DFT results

When nickel bromide (NiBr2) (R-3m) is calculated with r2SCAN+U+rVV10 shifted to the HSE06 gap, the refractive index at 589 nm (across c) is 2.19 and the refractive index at 589 nm (along c) is 2.10.
When La2PdCu3As4 (P-4m2) is calculated with r²SCAN, the mean interband ε2 from 800 to 2500 nm is 21.